| Formula | Symmetry | Case | Functional | Remark | Result |
|---|---|---|---|---|---|
| ZrAl | Cmcm, #63 | Al excess of 0.2 at.% | PBEsol + dilute-defect thermodynamics | the same calculation in r2SCAN missed its lab check on diffusion in compounds | Q_eff (Al vacancy, ∥ c, 300 °C), formation plus migration 3.71 eV; Q_eff (Zr vacancy, ∥ c, 300 °C), formation plus migration 3.84 eV; E_a = E_f + E_m for diffusion along [001] mediated by Al antisite-vacancy pairs at 300 °C, effective value 3.56 eV; E_a = E_f + E_m for diffusion along [001] mediated by Zr antisite-vacancy pairs at 300 °C, effective value 5.54 eV; E_a,eff for Al_i-mediated diffusion along [001] at 300 °C (formation + migration) 3.14 eV; E_a,eff for Zr_i-mediated diffusion along [001] at 300 °C (formation + migration) 4.69 eV |
| amorphous SiO₂ with 4.1 OH/nm² | - | isopropoxodimethylaluminium adsorbed on a full inhibitor layer of acetic acid (bound by AcOH + OH* → C2H3O2* + H2O; 3.4 per nm²), less one molecule per cell,, A = 1.45 nm² per cell | optB88-vdW//r2SCAN+rVV10 | not checked against measurements; one patch of a glass that a learned potential made; the slab has a lower form | adsorption energy of the intact molecule, negative when bound -1.47 eV |
| an extra Zr atom in amorphous Ru50Ta50 | - | relaxed from the largest voids, mean over sites | r2SCAN meta-GGA | not checked against measurements; a learned potential made the glass | formation energy with μ_Zr = E(bulk Zr) 0.40 eV |
| amorphous form of Ga₂O₃ | - | O atom (bonded to 3 Ga; 2.85 Å from the defect) at an O vacancy (charge 0; the missing O was bonded to 3 Ga; nearest metals Ga at 1.5 Å, Ga at 1.7 Å, Ga at 2.2 Å, Ga at 3.3 Å and Ga at 3.5 Å) | r2SCAN meta-GGA | not checked against measurements; a learned potential made the glass; with the core hole its sign may differ | initial-state contribution to the O 1s binding energy shift from the average over O atoms in the defect-free film 0.04 eV; O 1s binding energy shift without final-state effects, relative to the same atom in the absence of the defect 0.00 eV |
| the reaction Co(tmeda)Cl2* + Al(CH3)3* → Co(tmeda)Cl* + Al(CH3)3Cl* on Al/Co-terminated CoAl(110) | - | tmeda: tetramethylethylenediamine | optB88-vdW//rev-vdW-DF2 | the same calculation in rev-vdW-DF2 missed its lab check; the program warned about an electronic state; only an estimate, as no saddle converged; further bonds break past the saddle | E_TS − E_IS, with the reactants adsorbed separately as the initial state 1.60 eV |
| amorphous InGaZnO4 of low density (4.75 g/cm³) | - | Ga atom (neighbours O at 1.84, 1.84, 1.85 and 1.85 Å; nearest metal Ga at 2.88 Å; 5.58 Å from the defect) at an O vacancy (charge +1; the missing O was bonded to 1 In, 1 Ga and 2 Zn; nearest metals Zn at 2.1 Å, Ga at 2.2 Å, In at 2.4 Å, Zn at 2.9 Å and Zn at 2.9 Å) | r2SCAN meta-GGA | not checked against measurements; a learned potential made the glass; this method's Ga and In couplings were 30 to 70% too small in two measured radicals; the isotropic part lacks core polarization; this form is never the stable one in HSE06 | ⁶⁹Ga isotropic HFC constant 78.4 MHz; ⁶⁹Ga hyperfine tensor eigenvalue closest to zero 75.3 MHz; ⁶⁹Ga hyperfine tensor eigenvalue of second-largest magnitude 75.4 MHz; principal ⁶⁹Ga HFCC (largest in magnitude) 84.5 MHz |
| bare, unpassivated (110) RuAl | - | surface Ru atom (bonded to 6 Al and 4 Ru, and to 2 C of the adsorbate; 0.2 Å above the adsorbate-free surface's top heavy atom; one of 2 alike) beside intact adsorbed (benzene)(1,3-cyclohexadiene)ruthenium, θ = 1.00 nm⁻² | PBEsol ΔSCF on r2SCAN+rVV10 geometries | its lab check passed, but had no case like this; partly dissociated, with a bond stretched by over 18%; at best metastable, as a reacted form is lower | ΔE_B(Ru 3d5/2) relative to the substrate line 0.47 eV |
| amorphous In-Ga-Zn oxide (In:Ga:Zn = 4:1:1) | - | In atom (bonded to 5 O; 3.63 Å from the defect) at an O vacancy (charge 0; the missing O was bonded to 4 In; nearest metals In at 1.7 Å, In at 1.9 Å, In at 2.4 Å, In at 2.7 Å and In at 3.5 Å) | r2SCAN meta-GGA | not checked against measurements; a learned potential made the glass; with the core hole its sign may differ | initial-state contribution to the In 1s binding energy shift from the average over In atoms in the defect-free film 0.51 eV; In 1s binding energy shift without final-state effects, relative to the same atom in the absence of the defect 0.13 eV |